Calculated properties

We ran r2SCAN on a near-interface interstitial O atom in the Al$_{2}$O$_{3}$-on-Al$_{0.25}$Ga$_{0.75}$N(0001) stack (0.9 Å into the amorphous Al2O3 from interface 1, the Ga face, (0001), of Al0.25Ga0.75N against Al2O3, bonded to 3 Al at charge +1, bonded to 3 Al at charge -2) (remark: one site in one model; one charge is only metastable; the glass itself may hold the carrier; the defect moves or rebonds away from this site; its depth differs with its charge; the same calculation in HSE06 missed its lab check) and found that its ε(+1/0) − E$_{VBM}$, Al$_{0.25}$Ga$_{0.75}$N is -0.06 eV. When a Si dangling bond with three N back-bonds plus an added F atom near the interface between Si$_{3}$N$_{4}$ and the polar faces of Al$_{0.25}$Ga$_{0.75}$N (1.0 Å into the amorphous Si3N4 from interface 2, the N face, (000-1), of Al0.25Ga0.75N against Si3N4) is calculated with TASK (remark: one site in one model; one charge is only metastable; the glass itself may hold the carrier; a lower structure may be missing; involves a charge at which the stack's own anions bond to each other; the carrier is trapped on other atoms nearby; the same calculation in HSE06 missed its lab check), the ε(+2/+1) − E$_{VBM}$, Al$_{0.25}$Ga$_{0.75}$N is -0.50 eV.